Computed values

CrIr7 (space group Fm-3m), Pt substituting for Ir (next to 12 Ir), 1 in 28 / r²SCAN (remark: doubtful) / net spin moment of the cell: 8.303 μB
LuWO4Cl (space group P-1), neutral W vacancy, 28-atom cell / PBEsol (remark: doubtful) / net spin moment of the cell: 0.000 μB / largest spin moment on one atom: 0.664 μB
aluminum arsenide (AlAs), Li substituting for Al (Li_Al), site fraction 1/16 / PBEsol (remark: doubtful: the moment doesn't fit the electron count, so bands are partly filled on this k-mesh) / net spin moment of the cell: 0.889 μB / largest spin moment on one atom: 0.053 μB
Sc2MnTiO6 (space group R3), V substituting for Ti, 1 in 4 / TASK / net spin moment of the cell: 21 μB / largest spin moment on one atom: 4.554 μB
BeGePAs (space group I212121, orthorhombic), neutral Be-on-As antisite (Be_As), simulation box of 64 atoms / DD-r2SCANH / net spin moment of the cell: 1 μB / largest spin moment on one atom: 0.171 μB
AlIn2N3 (space group P3m1, trigonal), neutral Al vacancy (V_Al) (site 1 of 2), simulation box of 36 atoms / PBEsol (remark: doubtful: the moment doesn't fit the electron count, so bands are partly filled on this k-mesh) / net spin moment of the cell: 1.503 μB / largest spin moment on one atom: 0.444 μB
RhTeCl, neutral Cl-on-Te antisite (Cl_Te) in a sheet, simulation box of 36 atoms / r2SCAN+rVV10 / net spin moment of the cell: 1 μB / largest spin moment on one atom: 0.397 μB
InCuAuPt (space group I-4m2, tetragonal), Fe substituting for Pt (Fe_Pt), site fraction 1/8 / LDA (remark: doubtful) / net spin moment of the cell: 2.329 μB
ReSrO3 (space group C2/m, monoclinic), vanadium substituting for Re, site fraction 1/6 / mTASK / net spin moment of the cell: 2 μB / largest spin moment on one atom: 1.118 μB
HgZn3S3Te (space group R3m), neutral S vacancy (site 1 of 3), 32-atom cell / LDA / net spin moment of the cell: 0.000 μB / largest spin moment on one atom: 0.000 μB
Zn4Cd2Mg2AsTe7 (space group P1, triclinic), near pair / PBEsol (remark: doubtful) / net spin moment of the cell: 0.169 μB / largest spin moment on one atom: 0.014 μB / interaction energy of the pair (negative for attraction): 0.006 eV
NbCoSr2O6 (space group Fm-3m, cubic), neutral Sr vacancy (V_Sr), simulation box of 40 atoms / r²SCAN / net spin moment of the cell: 18 μB / largest spin moment on one atom: 3.174 μB